Simulation summary

* Rb₄Cu₅O₁₀ (Fmmm): r2SCAN density ρ 4.18 g/cc, E_hull (compound itself excluded from the hull) 46 meV/atom, atomization energy per atom 3.67 eV atom⁻¹, DOS at E_F 0.44 per eV per atom
* CuCo₂S₄ (Fd3̄m): r2SCAN magnetic moment per atom 0.00 μ_B/atom
* S₂O₃Cl₄ (P1̄): r2SCAN+D4 V/N 20.7 Å3/atom
* Na₄MoO₅ (C2/m): r2SCAN+rVV10 density ρ 3.27 g/cc, atomization energy per atom 4.52 eV atom⁻¹